DFT results

DFT (PBE) gives O5SbTa (space group #107) a density of 4.791 g/cm3, a mean nearest-neighbour (NN) spacing of 1.915 Å, a cell length a of 5.337 Å, a c-axis length of 9.314 Å and an avg. NN distance at the Sb site (5 neighbors) of 1.936 Å.
r2SCAN+rVV10 gives C3Si2Ti (space group #156) a density of 3.651 g/cm3, a mean nearest-neighbour (NN) spacing of 1.827 Å, a cell length a of 2.856 Å, a c-axis length of 9.021 Å and an avg. 1NN shell distance (Ti site) of 2.118 Å.
rev-vdW-DF2 gives MoTe4W (space group #187) a density of 8.609 g/cm3, a mean nearest-neighbour (NN) spacing of 2.734 Å, a cell length a of 3.535 Å, a c-axis length of 14.09 Å and an avg. NN distance at the Mo site (6 neighbors) of 2.731 Å.
DFT (PBE) gives NaCl-type cerium monosulfide a density of 6.216 g/cm3, a mean nearest-neighbour (NN) spacing of 2.844 Å, a cell length a of 5.687 Å and an avg. NN distance at the Ce site (6 neighbors) of 2.844 Å. In the lab, it shows a density of 5.9 g/cm³ (cubic, 293 K) and a = 5.763 Å (NaCl type).